Calculated properties

| Crystal | Space group | Theory | Remark | Volume per atom [Å^3/atom] |
|---|---|---|---|---|
| Al2B2AsP3 | Pm, #6 | hybrid DFT (HSE06) | - | 16.2 |
| InMoO4F | C2/m | r2SCAN+rVV10 | doubtful: it relaxed to a cell whose proportions differ from the given one's by over 8% | 15.9 |